Calculated properties

geversite (platinum diantimonide) was studied in r2SCAN, where its electronic density of states near the Fermi level (within about 0.4 eV) equals 0.129 states/eV per atom.
Zr3CN2 (space group I4/mmm) was studied in PBEsol, where its electronic density of states near the Fermi level (within about 0.4 eV) equals 0.260 states/eV per atom.
A neutral H interstitial in AuCu (space group P-6m2) (36-atom cell) was studied in WC, where its electronic density of states near the Fermi level (within about 0.4 eV) equals 0.253 states/eV per atom.
Within r2SCAN, a neutral Mn vacancy in MnB2 (space group P6/mmm) (24-atom cell) (remark: not the ground state) is found to have an electronic density of states near the Fermi level (within about 0.4 eV) of 0.331 states/eV per atom, a spin polarisation of the electronic states near the Fermi level of -0.46 %, a total spin magnetic moment of the cell of 15.09 Bohr magnetons and a maximum site-projected spin moment of 2.883 Bohr magnetons.
Within PBE, a neutral Al vacancy (site 2 of 3) in ZnAl6 (space group R-3m) (28-atom cell) is found to have an electronic density of states near the Fermi level (within about 0.4 eV) of 0.403 states/eV per atom.
TaMoS2Se2 (space group P-6m2) was studied in rev-vdW-DF2 (remark: doubtful), where its electronic density of states near the Fermi level (within about 0.4 eV) equals 0.401 states/eV per atom.
Within SCAN, a neutral nickel vacancy in cubic Ni3CoSi8 (space group Pm-3m) (24-site supercell) is found to have an electronic density of states near the Fermi level (within about 0.4 eV) of 0.242 states/eV per atom.
Within rev-vdW-DF2, a neutral tin antisite on the tellurium site (next to 3 Pb and 3 Sn) in trigonal SnCdPbTe3 (space group P3m1) (24-site supercell) is found to have an electronic density of states near the Fermi level (within about 0.4 eV) of 0.333 states/eV per atom.